DFT results

Compound & Space group & Theory & Result \\
\hline
ThSiH & Cmcm & r2SCAN & mean Bader charge (Th) 1.76 e; mean Bader charge (Si) -1.09 e; mean Bader charge (H) -0.68 e \\
LaZn9In2 & R-3m & r2SCAN & mean Bader charge (La) 1.37 e; mean Bader charge (Zn) -0.17 e; mean Bader charge (In) 0.07 e \\
Li2CdHfF8 & I-4 & r2SCAN & mean Bader charge (Li) 0.92 e; mean Bader charge (Cd) 1.55 e; mean Bader charge (Hf) 2.94 e; mean Bader charge (F) -0.79 e \\
IrPtB & Fdd2 & r2SCAN & mean Bader charge (Ir) -0.19 e; mean Bader charge (Pt) -0.14 e; mean Bader charge (B) 0.33 e \\
C7H5N3O & P21/c & r²SCAN+rVV10 & mean Bader charge (C) 0.39 e; mean Bader charge (H) 0.21 e; mean Bader charge (O) -0.72 e; mean Bader charge (N) -1.03 e \\
Ba8Fe3N8 & C2/m & r2SCAN & mean Bader charge (Ba) 1.32 e; mean Bader charge (Fe) 0.61 e; mean Bader charge (N) -1.55 e \\
YAgAs2 & Pnma & r2SCAN & mean Bader charge (Y) 1.79 e; mean Bader charge (Ag) 0.01 e; mean Bader charge (As) -0.90 e \\
Ba4YBi3O12 & Im-3m & r2SCAN & mean Bader charge (Ba) 1.61 e; mean Bader charge (Y) 2.20 e; mean Bader charge (Bi) 2.35 e; mean Bader charge (O) -1.31 e \\
silver(I) phosphate & Pmn21 & r2SCAN & mean Bader charge (Ag) 0.67 e; mean Bader charge (P) 3.84 e; mean Bader charge (O) -1.47 e \\
KPt2Te3 & R-3m & r²SCAN+rVV10 & mean Bader charge (K) 0.81 e; mean Bader charge (Pt) -0.48 e; mean Bader charge (Te) 0.05 e \\
LaMg2Bi3 & Pmc21 & r²SCAN+rVV10 & mean Bader charge (La) 1.45 e; mean Bader charge (Mg) 1.50 e; mean Bader charge (Bi) -1.49 e \\
Li2TlSb & Fm-3m & r2SCAN & mean Bader charge (Li) 0.88 e; mean Bader charge (Tl) -0.22 e; mean Bader charge (Sb) -1.54 e \\
Co4Si & I4/m & r2SCAN & mean Bader charge (Co) -0.02 e; mean Bader charge (Si) 0.08 e \\
Ca2Ir2In3Ga & Cm & r2SCAN & mean Bader charge (Ca) 1.39 e; mean Bader charge (Ir) -1.61 e; mean Bader charge (In) 0.11 e; mean Bader charge (Ga) 0.12 e \\
SrNi5Sb3 & Cmcm & r2SCAN & mean Bader charge (Sr) 1.41 e; mean Bader charge (Ni) -0.19 e; mean Bader charge (Sb) -0.16 e \\
Cs2Pb2Te3 & C2/c & r²SCAN+rVV10 & mean Bader charge (Cs) 0.76 e; mean Bader charge (Pb) 0.66 e; mean Bader charge (Te) -0.94 e \\